Task: estimate the r2SCAN result for tetragonal YOCl in #129 (remark: without LO-TO splitting).
Answer: ω<sub>max</sub>(Γ) 524 cm⁻¹

Q: What does PBE give for CrMn2Si6 in C222?
A: The largest on-site spin moment is 1.210 μB.